[PBE] ordered Sn₀.₂₅Ge₀.₁₂₅Si₀.₆₂₅ (Pm, monoclinic): average volume per atom = 24.3 Å^3/atom